DFT results

When one NO molecule on free-standing graphene with a six-atom hole (one ring) whose 6 rim atoms each carry one H is calculated with HSE06-D3(BJ) on r2SCAN+rVV10 geometries (remark: r2SCAN+rVV10 missed its lab check on the few such cases measured; partly strain, at r2SCAN+rVV10's lattice constant), the energy at the translocation transition state relative to the isolated gas species and membrane is 1.59 eV.